At the LDA level, CsK3Se6 (space group Cm) shows a ΔH_mix relative to Cs2Se3 (Cmc21) and K2Se3 (Cmc21) of 7.200 meV/atom and a hole effective mass (harmonic mean over directions) of 1.701 m_0.